Computed values

SOGGA run on Bi2Ba4S [I4/mmm] finished: formation energy from the elements = -1.17 eV/atom
PET-OMat-S+D3(BJ) (machine-learned potential) run on SnVHfS6 [Cm], sheet, 1L finished: formation energy from the elements = -0.90 eV/atom